Computed values

formula	symmetry	case	method	remark	result
Mo adatom on free-standing monolayer MoSi2N4	-	-	dielectric-dependent range-separated hybrid r²SCAN	-	q_max (stable charge states) 1 e; lowest accessible stable charge state q 0.00 e
α-quartz germanium dioxide	P3121	Sc on the Ge site	hybrid DFT (HSE06)	a further charge may be stable; not checked against measurements	highest thermodynamically stable charge state 3 e; lower end of the stable charge-state range -1 e
zinc-blende GaSb	F-43m	Ag on Ga's site	hybrid DFT (HSE06)	a further charge may be stable	highest thermodynamically stable charge state 0.00 e; lower end of the stable charge-state range -2 e
Al7BN8	Cm	Cd on the B site, atomically ordered alloy	r²SCAN with HSE06 band edges	a further charge may be stable; this method missed its lab check	highest thermodynamically stable charge state 0.00 e; lower end of the stable charge-state range -1 e
B1 lead selenide	-	Al on the Pb site	r²SCAN+rVV10 with HSE06 band edges	this method missed its lab check	highest thermodynamically stable charge state 1 e; lower end of the stable charge-state range 0.00 e
MgZnO2 (magnesium zinc oxide)	Pmc21	Pt on the Mg site, atomically ordered alloy	r²SCAN with HSE06 band edges	a charge may not be stable	highest thermodynamically stable charge state 3 e; lower end of the stable charge-state range -2 e
zircon-type hafnium silicate	-	interstitial Fe atom	r²SCAN with HSE06 band edges	a lower state may be missing; a charge may not be stable; the carriers may be the host's own	highest thermodynamically stable charge state 4 e
Al2SbAs	P-4m2	Hf on Al's site, an ordered alloy	r²SCAN+rVV10 with HSE06 band edges	a further charge may be stable; this method missed its lab check	highest thermodynamically stable charge state 1 e; lower end of the stable charge-state range 0.00 e
zincblende cadmium telluride	F-43m	F on the Te site	hybrid DFT (HSE06)	this method missed its lab check	highest thermodynamically stable charge state 1 e; lower end of the stable charge-state range -1 e
InAl3As4 (indium aluminum arsenide)	P-43m	Ni on the Al site, atomically ordered alloy	hybrid DFT (HSE06)	this method missed its lab check	highest thermodynamically stable charge state 0.00 e; lower end of the stable charge-state range -2 e
tetragonal hafnium oxide	-	In on the Hf site	hybrid DFT (HSE06)	a further charge may be stable; not checked against measurements	highest thermodynamically stable charge state 1 e; lower end of the stable charge-state range -3 e
MgZnSe2 (magnesium zinc selenide)	P-4m2	vanadium on the Mg site, atomically ordered alloy	DD-RSH-CAM	this method missed its lab check	highest thermodynamically stable charge state 1 e; lower end of the stable charge-state range 0.00 e
rhombohedral bismuth telluride	-	interstitial Mo atom	DD-RSH-CAM	a lower state may be missing; a further charge may be stable; this method missed its lab check	highest thermodynamically stable charge state 3 e; lower end of the stable charge-state range 0.00 e
zincblende zinc sulfide	-	In on the Zn site	DD-RSH-CAM	a lower state may be missing; a further charge may be stable; this method missed its lab check	highest thermodynamically stable charge state 1 e; lower end of the stable charge-state range -1 e
MgZn7Se8	F-43m	Gd on Mg's site, an ordered alloy	DD-RSH-CAM	this method missed its lab check	highest thermodynamically stable charge state 1 e; lower end of the stable charge-state range 0.00 e
B1 lead sulfide	-	Hf on the Pb site	hybrid DFT (HSE06)	a further charge may be stable; this method missed its lab check	highest thermodynamically stable charge state 2 e; lower end of the stable charge-state range 0.00 e